First-principles data

monoclinic Ga$_2$O$_3$, zirconium replacing gallium, 4i lattice site, nearest-neighbour shell of 6 O atoms, mean separation 2.00 Å by DD-RSH-CAM (remark: this method missed its lab check) -> highest stable charge 1 e, lowest stable charge 0.00 e
a-Ga-Zn-O (cation ratio Ga:Zn = 1:2), O atom (bonded to 2 Ga and 1 Zn; 2.72 Å from the defect) at interstitial H (charge -1; as H on metal; nearest metals Zn at 1.6 Å, Zn at 1.8 Å, Ga at 2.8 Å, Ga at 2.9 Å and Ga at 3.1 Å) by LAK on r²SCAN geometries (remark: such values missed their lab check; a learned potential made the glass; usually not the lowest form at this charge) -> quadrupole coupling C_Q of ¹⁷O 4.77 MHz
amorphous phase of InGaZnO$_4$ (3 K/ps quench), O atom (bonded to 2 In and 1 Zn; 3.19 Å from the defect) at interstitial H (charge -1; as H on metal; nearest metals Zn at 1.6 Å, In at 1.8 Å, In at 3.4 Å, In at 3.4 Å and Zn at 3.4 Å) by DFT-r2SCAN (remark: such values missed their lab check; a learned potential made the glass; usually not the lowest form at this charge; includes a lasting rearrangement of the glass) -> quadrupole coupling C_Q of ¹⁷O 5.13 MHz, field-gradient asymmetry η 0.39
Sn-doped brookite TiO$_2$ (3 Sn on Ti sites per 8 f.u.), P1, one SQS, σ$_{ij}$ = 0 by HSE06 on r²SCAN+rVV10 geometries (remark: not checked against measurements; the brookite cell's phonons weren't tested) -> calculated band gap 4.30 eV
pristine Mo(110), ordered monolayer of the alkyne C8H6 (R-C≡CH → RCC* + ½ H2, R = phenyl) by r²SCAN+rVV10 on rev-vdW-DF2 geometries (remark: this kind of calculation missed its lab check) -> packing density with the lowest energy per molecule (out of 3.58, 4.09 and 4.77) 3.58 molecules/nm²
scission of surface-bound RhCl(CO)$_2$ into surface-bound RhCl(CO) and CO on Rh(111) predosed with Si to 9.9 atoms/nm², lateral cell area: 1.01 nm² by harmonic transition-state theory on RPBE//rev-vdW-DF2 (remark: may be too fast, as any rise to the separated fragments isn't counted) -> log10 of the reaction probability per collision from the gas (300 °C) 0.0
otherwise Cl-covered Si(001)-2×1, reaction Si2H6(g) → Si2H5* + H* (dissociative adsorption) at the two atoms of one dimer (bare Si and bare Si), 2.36 nm² cell by transition-state theory on RPBE//r²SCAN+rVV10 (remark: r2SCAN+rVV10 missed its lab check on barriers) -> log10 of the rate of crossing the barrier in s⁻¹ (from the gas at 1 Torr, per free site, 400 °C) -1.6, log10 of the rate of crossing the barrier in s⁻¹ (from the gas at 1 Torr, per free site, 600 °C) -0.8, log10 of the rate of crossing the barrier in s⁻¹ (from the gas at 1 Torr, per free site, 800 °C) -0.3, log10 of the rate of crossing the barrier in s⁻¹ (from the gas at 1 Torr, per free site, 1000 °C) 0.1
Σ9 (114)[1-10] symmetric tilt grain boundary in rock-salt TiC by DFT-r2SCAN -> radius of the largest interstitial hole, to the nearest nucleus 2.07 Å